## TiCr5Ga2 in P-4m2, -1.5% axial strain in the [100] direction
r2SCAN meta-GGA results
remark: doubtful
c: 4.652 angstrom
avg. NN distance r_NN: 2.340 angstrom
shortest Ti–neighbor distance in the first coordination shell: 2.318 angstrom

## Ru3Ni2Cu in P4mm
r2SCAN meta-GGA results
calculated energy gap: 0.00 eV

## Mg3Y2Co2 in Cmmm, +2.4% shear strain between [100] and [010]
PET-OMat-S (machine-learned potential) results
strain energy: 1.257 meV per atom
τ_shear: 0.774 GPa

## InSb3STe5 in Cm
HSE06 hybrid DFT results
calculated energy gap: 0.59 eV

## Te2Se in R3m, ε_biax = +1.2% in the (0001) plane
DFT-LDA results
calculated energy gap: 0.32 eV

## Mo6MnFeAl4C4 in Cm
GGA-PBEsol results
unit-cell parameter a: 26.55 angstrom
unit-cell parameter b: 2.971 angstrom
c: 5.141 angstrom
D_calc: 7.032 g/cm³
avg. NN distance r_NN: 2.201 angstrom
β (conventional cell): 101.1 deg

## Fe2CrCSn in P4/mmm, ε_biax = -2% in the (001) plane
r2SCAN meta-GGA results
D(E) averaged from about 0.2 eV below to about 0.2 eV above E_F: 0.627 states/eV per atom
spin polarization near the Fermi level: -28.88 %
largest atomic spin magnetic moment: 2.150 Bohr magnetons

## Ca4PbO5 in I4
WC results
remark: doubtful: it includes the strain energy of another functional's geometry
heat of formation: -2.74 eV/atom

## ZrAl5C4 in P3m1
MS1 results
D(E) averaged from about 0.2 eV below to about 0.2 eV above E_F: 0.280 states/eV per atom

## La2FeAlO6 in C2/m, ε_biax = +3% in the (001) plane
r2SCAN0 results
largest atomic spin magnetic moment: 4.269 Bohr magnetons

## ZrTiMn2Co2 in P-4m2
MACE-MPA-0 (machine-learned potential) results
V/N: 13.3 A^3/atom

## Rb6GaBAs4 in C2, lattice fixed to that of Cs6GaBAs4
r2SCAN meta-GGA results
calculated energy gap: 1.22 eV